With r2SCAN, we obtain for a pair made of P on the Si site and interstitial H (P$_\text{Si}$–H$_\text{i}$) in beta-Si$_{3}$N$_{4}$ (charge state -2) (remark: such values missed their lab check) a N 1s E$_{B}$(defective) − E$_{B}$(pristine) in the initial-state picture for an atom 1.6 Å from the defect centre of -1.32 eV, a N 1s E$_{B}$(defective) − E$_{B}$(pristine) in the initial-state picture for an atom 1.7 Å from the defect centre of -0.98 eV, a N 1s E$_{B}$(defective) − E$_{B}$(pristine) in the initial-state picture for an atom 2.0 Å from the defect centre of -3.07 eV, a N 1s E$_{B}$(defective) − E$_{B}$(pristine) in the initial-state picture for an atom 2.1 Å from the defect centre of -1.39 eV, an initial-state ΔE$_{B}$(N 1s), defective minus perfect crystal, for a single atom 3.3 Å from the defect centre (lower signed value of 2 site types there) of -1.19 eV and an initial-state N 1s core-level shift (CLS, binding-energy scale) from pristine bulk for one atom in the shell 3.3 Å from the defect center, higher in value of the shell's 2 site classes of -1.08 eV.
With r2SCAN, we obtain for a pair made of In on the Ga site and a N-site vacancy (InGa–VN) in GaN (charge state +1) (remark: such values missed their lab check) a N 1s core-electron binding energy shift ΔCEBE referenced to defect-free bulk (initial-state model, mean of 3 atoms at a distance of 2.6 Å from the defect centre) of 0.20 eV, a N 1s E$_{B}$(defective) − E$_{B}$(pristine) in the initial-state picture for an atom 3.1 Å from the defect centre of 0.62 eV, a N 1s core-electron binding energy shift ΔCEBE referenced to defect-free bulk (initial-state model, mean of 3 atoms at a distance of 3.3 Å from the defect centre) of 0.57 eV, a N 1s core-electron binding energy shift ΔCEBE referenced to defect-free bulk (initial-state model, mean of 2 atoms at a distance of 3.7 Å from the defect centre) of 0.63 eV and a N 1s core-electron binding energy shift ΔCEBE referenced to defect-free bulk (initial-state model, mean of 2 atoms at a distance of 3.9 Å from the defect centre) of 0.60 eV.
Calculations on a pair made of a N antisite on the O site and an O antisite on the N site (NO–ON) in sinoite (Si$_{2}$N$_{2}$O) (charge state 0) with r2SCAN (remark: such values missed their lab check) yield a N 1s E$_{B}$(defective) − E$_{B}$(pristine) in the initial-state picture for an atom 1.4 Å from the defect centre of -2.04 eV, an O 1s E$_{B}$(defective) − E$_{B}$(pristine) in the initial-state picture for an atom 1.4 Å from the defect centre of 2.04 eV, a N 1s E$_{B}$(defective) − E$_{B}$(pristine) in the initial-state picture for an atom 2.4 Å from the defect centre of -0.02 eV, a N 1s E$_{B}$(defective) − E$_{B}$(pristine) in the initial-state picture for an atom 2.5 Å from the defect centre of 0.04 eV, an O 1s E$_{B}$(defective) − E$_{B}$(pristine) in the initial-state picture for an atom 2.6 Å from the defect centre of 0.24 eV and a N 1s E$_{B}$(defective) − E$_{B}$(pristine) in the initial-state picture for an atom 2.8 Å from the defect centre of 0.22 eV.
Calculations on Si on the Al site (SiAl) in AlN (charge state -1) with r2SCAN (remark: such values missed their lab check) yield an initial-state N 1s core-level binding energy shift relative to the pristine crystal, averaged over 2 atoms at 1.8 Å from the defect center (lower value of 2 inequivalent site types at that distance) of -0.35 eV, an initial-state N 1s core-level shift (CLS, binding-energy scale) from pristine bulk for one atom in the shell 1.8 Å from the defect center, higher in value of the shell's 2 site classes of 0.01 eV, a N 1s E$_{B}$(defective) − E$_{B}$(pristine) in the initial-state picture for an atom 2.5 Å from the defect centre of -1.14 eV, an initial-state ΔE$_{B}$(N 1s), defective minus perfect crystal, for a single atom 3.2 Å from the defect centre (lower signed value of 2 site types there) of -0.94 eV and an initial-state N 1s core-level binding energy shift relative to the pristine crystal, averaged over 2 atoms at 3.2 Å from the defect center (higher value of 2 inequivalent site types at that distance) of -0.57 eV.
With r2SCAN, we obtain for Mg on the B site (MgB) in h-BN (at the experimental lattice parameters, charge state -1) (remark: such values missed their lab check) a N 1s core-electron binding energy shift ΔCEBE referenced to defect-free bulk (initial-state model, mean of 3 atoms at a distance of 1.7 Å from the defect centre) of -3.26 eV, a N 1s E$_{B}$(defective) − E$_{B}$(pristine) in the initial-state picture for an atom 2.8 Å from the defect centre of 0.38 eV and a N 1s core-electron binding energy shift ΔCEBE referenced to defect-free bulk (initial-state model, mean of 2 atoms at a distance of 2.9 Å from the defect centre) of -1.19 eV.